Calculated properties

O on As's site next to Si on Ga's site in zinc-blende GaAs in F-43m (charge -1, spin 1/2, about Cs symmetry, nucleus: As with 4 Ga at 2.43 to 2.53 Å, 2.53 Å from the atom with the most spin, mean of 2 alike) was studied in r²SCAN on HSE06 geometries (remark: this charge is never the stable one), where its ⁷⁵As NQCC equals -38.4 MHz and its Voronoi spin population of the atom equals 0.039 electrons.
An O atom (neighbours Ga at 1.83 Å (which has 4 O), In at 2.08 Å (5 O), In at 2.20 Å (6 O)) in amorphous oxide of In and Ga in the atomic ratio 1:2 (quenched sample no. 3, free of defects, convolved with a 1 eV broadening function, energies calibrated on the observed peak of ZnO) was studied in LAK with a full core hole on r²SCAN geometries (remark: not checked against measurements; a learned potential made the glass), where its O K-edge absorption cross section at the 1st of 2 peaks equals 0.85 Mb and its O K-edge XANES peak height (absolute cross section, 2nd of 2 peaks) equals 1.13 Mb.
Within HSE06, N,H-codoped polar orthorhombic HfO2 (Pca2_1) with N on 1.56% and H on 1.56% of the anion sites (σ = 0, Hf32O62NH simulation cell, monodomain, direction 1 = longest axis, direction 3 = +P defined from the fluorite structure) (remark: not checked against measurements) is found to have a piezoelectric stress coefficient e33 of -1.11 C/m², a piezoelectric stress coefficient e31 of -1.75 C/m², a piezoelectric stress coefficient e32 of -1.36 C/m², a piezoelectric stress coefficient e15 of -0.29 C/m² and a piezoelectric stress coefficient e24 of 0.51 C/m².
Within r²SCAN+rVV10 on r²SCAN geometries, an extra Ni atom in organosilicate glass (SiCOH) with one methyl group to each Si (charge -1, Fermi level at mid-gap, mean over cells' lowest sites) (remark: not checked against measurements; the glass is a bond-switching model) is found to have an E_sol vs. bulk Ni of 4.83 eV and an insertion energy relative to an isolated Ni atom of -0.02 eV.
gaseous Ni(HCOO)(acac) (acac: acetylacetonate) was studied in ωB97M-V//ωB97X-D3(BJ) (remark: a ground state's spin is unsure), where its ground-state spin multiplicity (2S+1) equals 3.
An H on metal at an O vacancy holding one H (charge +1) in a-Ga2O3 was studied in HSE06 on r²SCAN geometries (remark: such values missed their lab check, which had only other elements; a learned potential made the glass; some sites include a lasting rearrangement of the glass), where its ²H C_Q magnitude (mean of 24 sites) equals 0.076 MHz, its ²H C_Q magnitude (min. of 24 sites) equals 0.051 MHz, its maximum magnitude of the ²H quadrupolar coupling constant C_Q over 24 sites equals 0.096 MHz, its ²H C_Q magnitude std. dev. (1σ, 24 sites) equals 0.010 MHz, its ²H quadrupole coupling constant magnitude C_Q averaged over the 8 sites where the ²H bonds to 1 Ga equals 0.079 MHz and its ²H quadrupole coupling constant magnitude C_Q averaged over the 15 sites where the ²H bonds to 2 Ga equals 0.075 MHz.
Silicon incorporated on the antimony sublattice (SiSb) in Ga1 Sb1 (charge -1, atom: Ga with 1 Si at 2.43 Å and 3 Sb at 2.68 to 2.69 Å, 2.4 Å from the defect) was studied in HSE06 ΔSCF on r²SCAN geometries (remark: such values missed their lab check, which had only other elements; one k-point can split like atoms by about 0.3 eV), where its EB(Ga 2p) − EB(Ga 2p, perfect crystal) equals -0.41 eV.
A surface O atom (bonded to H and 2 Al, and to Zr of the adsorbate; level with the adsorbate-free surface's top heavy atom) beside the adsorbed product of the step O-H* + O-Zr(C5H5)(NMe2)2* → (O)2Zr(C5H5)(NMe2)* + HNMe2 (earlier: ZrCp(NMe2)3 binds at O-H and loses NMe2 as HNMe2) on hydroxyl-terminated α-Al2O3(0001) at a bridging OH coverage of 15.3 nm⁻² (adsorbate coverage of 0.73 per nm²) was studied in HSE06 ΔSCF on r²SCAN+rVV10 geometries (remark: its lab check passed, but had no case like this; the product may have lower forms), where its O 1s BE (vs. E_vac of the adsorbate-free surface, one-point calibration to experiment) equals 536.11 eV and its XPS chemical shift of O 1s from the substrate component equals 1.96 eV.
Within PBEsol ΔSCF on r²SCAN+rVV10 geometries, an O atom (in C2CoNO3; bonded to C; O-C 1.14 Å) of reacted Co(CO)3(NO) (split into C2CoNO3 (on Ir) and CO (on Ir)) on bare Ir(111) (coverage 0.98 per nm²) (remark: its lab check passed, but had no case like this; other products may be lower; a charge-transfer final state, so the main line may lie higher) is found to have an EB(O 1s) (EF = 0, calibrated to one experimental line) of 532.18 eV.
A free-standing 0.94 nm diameter [100] nanowire of PtAl2 in Fm-3m (24 atoms per repeat, as Al16Pt8, 300 K, current along the wire) was studied in r2SCAN (remark: not checked against measurements), where its ballistic conductance at E − EF = -0.2 eV equals 3.14 G₀, its ballistic conductance at E − EF = -0.1 eV equals 4.56 G₀, its ballistic conductance at E − EF = +0.1 eV equals 5.96 G₀ and its ballistic conductance at E − EF = +0.2 eV equals 6.66 G₀.
Within PBEsol, anti-site disordering in Al1 Ru1 in No. 221 (long-range order parameter S = 0.91 (S = 1 fully ordered, S = 0 fully random), ferromagnetic starting moments) is found to have a density ρ of 7.99 g/cm³ and a volume change relative to the perfect crystal with the same number of lattice sites (uncertainty at least 0.5 percentage points) of 0.8 %.
a 6-atom Re cluster on Si(111), with one CH3 on each top Si atom (lowest form found, unreacted with the surface) was studied in HSE06+D3(BJ)//r²SCAN+rVV10 (remark: the same calculation in r2SCAN+rVV10 missed its lab check), where its average binding energy per atom of the supported cluster, free-atom reference (positive = bound) equals 3.73 eV.
Within r²SCAN on HSE06 geometries, a pair made of titanium incorporated on the magnesium sublattice and aluminum incorporated on the magnesium sublattice (TiMg–AlMg) in Mg1 O1 (charge 0, spin 3/2, about C2v symmetry, nucleus: O with 5 Mg at 2.00 to 2.10 Å and 1 Ti at 2.23 Å, 2.23 Å from the atom with the most spin, mean of 2 alike, the lower in isotropic coupling's size of 2 such) is found to have a quadrupolar coupling constant χ of oxygen-17 of -0.11 MHz and a Voronoi spin population of the atom of 0.071 electrons.
Within HISS, Hg on In's site in bixbyite In2O3 in Ia-3 (on the In site with 6 O neighbours at a mean 2.19 Å, net spin 1 μB at charge 0 and 0 μB at charge -1) (remark: such values missed their lab check) is found to have a vertical emission energy for radiative electron capture at charge state 0 of 0.63 eV and a vertical absorption energy for exciting an electron from the defect at charge -1 to the conduction band of 2.59 eV.
Within ωB97M-V/SMD//B3LYP-D4, MoO2(OH)–OMoO2OH + H3O⁺(aq) (Mo–O acid hydrolysis, MoO3 cluster model) (hydrolysis in 1 M etchant with 3 extra explicit solvent waters) (remark: this method missed its lab check; the metal has fewer neighbors than in many solids, so may react far more easily than its film; the metal may hold too few waters; ωB97M-V's barriers on metals are below measured ones; forms with a further bridge, which can be much lower, were left out) is found to have a ΔG‡ at 25 °C (maximum rise in G from the reactants or any prior minimum) of 48.1 kJ/mol and a log10 of the Eyring rate constant per bond (s⁻¹) at 25 °C and 1 M etchant of 4.4.
Within B3LYP-D4/C-PCM, the fifth transition state in the aqueous cleavage of the Ge-N bond of GeF3-NH2 (a cluster model of the oxidised surface of a nitride of Ge) by water (3 further explicit waters, in pure water, associative path; at this point: Ge-N breaks and H transfer) is found to have a Ge–N_LG distance (LG: leaving group) of 2.922 Å and an imaginary-mode frequency νi (magnitude) of 159 cm-1.